Calculated properties

We ran optB88-vdW//rev-vdW-DF2 on (CH₃)₃CNH₂* dissociation to CH₃C(CH₂)(CH₃)NH₂* + H* on CH₂CHCH₂/Mo(110) with 2.7 CH₂CHCH₂ species/nm² (surface cell area 1.12 nm²) (remark: the same calculation in rev-vdW-DF2 missed its lab check on clean surfaces' barriers; any barrier to entering the layer is left out) and found that its E_TS − E(gas-phase reactant) is -0.33 eV.

When the reaction Rh(acac)(cod)* → Rh(cyclo[CCH2CH2CHCHCH2CH2CH])(acac)* + H* on Rh(211) precovered with 7.9 O per nm² (1.78 nm² cell, acac: acetylacetonate, cod: 1,5-cyclooctadiene) is calculated with r2SCAN+rVV10//rev-vdW-DF2 (remark: the same calculation in rev-vdW-DF2 missed its lab check on clean surfaces' barriers; the surface itself rearranges; any barrier to entering the layer is left out; the slab's lower magnetic state isn't used), the E_TS − E(gas-phase reactant) is -1.12 eV.